Calculated properties

compound	symmetry	case	functional	remark	A_iso(⁷⁵As) [MHz]	⁷⁵As dipolar hyperfine coupling A_dip (A∥ = A_iso + 2A_dip) [MHz]
zinc-blende GaAs	F-43m	As on Ga's site next to a vacancy of Ga, charge 0, spin 1/2, about C1 symmetry, nucleus: As with 4 Ga at 2.45 to 2.47 Å, 4.05 Å from the atom with the most spin	r²SCAN on HSE06 geometries	probably depends on the cell's size; the isotropic part lacks core polarization; in a test radical the isotropic part was over 25% off the all-electron value	22.8	16.0